Computed values

- regular Ga atom (as a self-trapping site) near the interface of amorphous Al2O3 on amorphous InGa3Zn2O8, interface 1, depth 4.1 Å into a-InGa$_3$Zn$_2$O$_8$, 4 oxygen neighbors: r2SCAN (remark: one site in one model; shallow levels aren't counted) most stable charge state over the full E$_F$ range of the a-InGa$_3$Zn$_2$O$_8$ bandgap 0.00 e